crystal & symmetry & case & method & remark & result \\
\hline
BaZnIn3 & I4mm & - & PET-OMat-S (machine-learned potential) & - & heat of formation -0.4 eV/atom \\
Mg1 Zn2 & C2/c & (001) surface plane, 4.8 Å thick layer & r²SCAN & - & work function 4.0 eV \\
As2 B2 Ga1 Sb1 & Cm & neutral fluorine in an interstitial position, 30-site supercell, all Δμ = 0 relative to the elemental phases & r²SCAN+SOC & doubtful: it includes the strain energy of another functional's geometry & defect formation enthalpy ΔH_f -2.2 eV \\
ScInN2 & Pmc21 & - & r²SCAN & - & mean atomic volume 15 Å^3/atom \\
Ir2InGa & P4/mmm & (110) surface, 10.5 Å film & HSE12s+SOC & - & work function 4.8 eV \\
Co7 V3 & C2/m & (100) surface plane, 18.6 Å thick layer & HSE & doubtful: it includes the strain energy of another functional's geometry & surface energy γ 3.1 J m-2 \\
Al1 N2 Ru1 Ti4 & P-6m2 & - & r²SCAN & - & heat of formation -1.2 eV/atom \\
Ca1 Co4 La1 P4 & P4/mmm & (101) surface plane, 14.2 Å thick layer & r²SCAN & - & N(E) within ~0.2 eV of E_F 0.486 states/eV per atom; spin polarization ratio near the Fermi energy 12.90 %; largest local magnetic moment (spin contribution) 0.830 μB \\
N7 Nb3 Ta2 V2 & P3m1 & chlorine atom occupying a nitrogen lattice site (site 4 of 7), x_Cl = 14.3% & LDA+U & doubtful & total magnetic moment per cell 0.262 μB; largest local magnetic moment (spin contribution) 0.222 μB \\
C1 Si7 & P-4m2 & neutral silicon vacancy defect (site 1 of 4), 32-atom supercell & r²SCAN & - & average displacement of first-nearest-neighbor atoms away from the defect site -0.203 angstrom; largest host-atom relaxation distance 0.246 angstrom \\
Co3 Zn1 & P-6m2 & (11-20) surface plane, 6.3 Å thick layer & PBEsol+DMFT & - & calculated band gap E_g 0.0 eV \\
ordered Ga0.75Al0.25Sb & C222_1 & indium atom occupying an aluminum lattice site, 1/4 substitution & GGA-PBEsol & - & substitution energy E_sub 0.2 eV \\